Crystal  Case  Theory  Remark  Binding energy of the Pt 4f7/2 photoemission line (zero at the Fermi level, calibrated using one measured line) [eV]  Pt 4f7/2 chemical shift referenced to the substrate's own Pt 4f7/2 line [eV]
bare Pt(111)  surface Pt atom (bonded to 9 Pt, and to Si of the adsorbate; 0.2 Å above the adsorbate-free surface's top heavy atom) beside reacted SiMe3(NHSiMe3) (split into C5H16NSi2 (on Pt) and CH3 (on Pt)), coverage 0.94 per nm²  PBEsol ΔSCF on r2SCAN+rVV10 geometries  its lab check passed, but had no case like this; other products may be lower  71.37  0.31